1. CoSi (P2_13, cubic), suspended (100)-oriented film, 0.44 nm in thickness,, 8 atomic planes, Co/Si-terminated top and bottom, each cut 0.87 Å above the next Co/Si plane, 300 K, J ∥ lower-σ in-plane <100> axis: r2SCAN (remark: not checked against measurements; the relaxation wasn't fully converged; magnetic here, unlike the bulk, perhaps spuriously; functionals differ widely on its moments) G_ball/W (ΔE_F = -0.2 eV) 2.38 G₀/nm, G_ball/W (ΔE_F = -0.1 eV) 2.39 G₀/nm, G_ball/W (ΔE_F = +0.1 eV) 2.07 G₀/nm, G_ball/W (ΔE_F = +0.2 eV) 2.22 G₀/nm
2. MoSi2 (I4/mmm, tetragonal), suspended (110)-oriented film, 1.81 nm in thickness,, 8 layers of atoms, upper face decorated with ordered hydrogen adatoms (5.6 nm⁻²), J ∥ [1-1-1], T = 300 K: PBEsol on rescaled r2SCAN geometries (remark: not checked against measurements) ballistic conductance per unit width 5.86 G₀/nm, ballistic Landauer conductance per cross-sectional area G/A 0.251 ×10¹⁵ S/m², conductance per unit cross section relative to bulk in the ballistic limit 1.61, fraction of bulk conductivity at the same constant scattering time 1.17, G_bal/G_bal,clean along the same crystal direction 0.802
3. RhSi (P2_13, cubic), suspended (111)-oriented film, 1.08 nm in thickness,, asymmetric slab of 16 atomic layers, Rh-terminated top surface cut 0.81 Å above the next Si layer, T = 300 K, transport along [10-1]: PBEsol + non-self-consistent spin-orbit coupling on rescaled r2SCAN geometries (remark: not checked against measurements) ballistic conductance per unit width 2.84 G₀/nm, ballistic Landauer conductance per cross-sectional area G/A 0.204 ×10¹⁵ S/m², conductance per unit cross section relative to bulk in the ballistic limit 2.06, fraction of bulk conductivity at the same constant scattering time 0.956
4. Mo2N (I41/amd), free-standing 0.43 nm thick (100) film, 2 atomic layers, 300 K, current along [001]: PBEsol on rescaled r2SCAN geometries (remark: not checked against measurements) G_ball/W (ΔE_F = -0.2 eV) 4.47 G₀/nm, G_ball/W (ΔE_F = -0.1 eV) 5.31 G₀/nm, G_ball/W (ΔE_F = +0.1 eV) 5.14 G₀/nm, G_ball/W (ΔE_F = +0.2 eV) 5.06 G₀/nm
5. AlNi (Pm-3m, cubic), suspended (100)-oriented film, 1.29 nm in thickness,, 9-atomic-layer slab, Al termination on both surfaces, ordered F overlayer adsorbed on the upper one at a coverage of 6.1 atoms/nm², 300 K, current ∥ [011]: RPBE on rescaled r2SCAN geometries (remark: not checked against measurements) G_ball/W (ΔE_F = -0.2 eV) 15.9 G₀/nm, G_ball/W (ΔE_F = -0.1 eV) 15.8 G₀/nm, G_ball/W (ΔE_F = +0.1 eV) 15.6 G₀/nm, G_ball/W (ΔE_F = +0.2 eV) 14.5 G₀/nm
6. Cu (Fm-3m, cubic), suspended (100)-oriented film, 0.18 nm in thickness,, thickness 1 ML, temperature 300 K, current direction [001]: RPBE on rescaled r2SCAN geometries (remark: not checked against measurements) ballistic conductance per unit width 3.10 G₀/nm, ballistic Landauer conductance per cross-sectional area G/A 1.31 ×10¹⁵ S/m², conductance per unit cross section relative to bulk in the ballistic limit 1.25, fraction of bulk conductivity at the same constant scattering time 1.32
7. Mo (Im-3m, cubic), suspended (110)-oriented film, 0.89 nm in thickness,, 4-monolayer film, J ∥ [001], 300 K: r2SCAN (remark: not checked against measurements) G_ball/W (ΔE_F = -0.2 eV) 18.2 G₀/nm, G_ball/W (ΔE_F = -0.1 eV) 19.1 G₀/nm, G_ball/W (ΔE_F = +0.1 eV) 20.3 G₀/nm, G_ball/W (ΔE_F = +0.2 eV) 21.4 G₀/nm
8. MoP (P-6m2, hexagonal), suspended (10-10)-oriented film, 0.56 nm in thickness,, 4-atomic-layer slab, asymmetrically terminated, topmost layer P, 300 K, J ∥ [0001]: r2SCAN (remark: not checked against measurements) G_ball/W (ΔE_F = -0.2 eV) 6.75 G₀/nm, G_ball/W (ΔE_F = -0.1 eV) 5.52 G₀/nm, G_ball/W (ΔE_F = +0.1 eV) 4.18 G₀/nm, G_ball/W (ΔE_F = +0.2 eV) 4.60 G₀/nm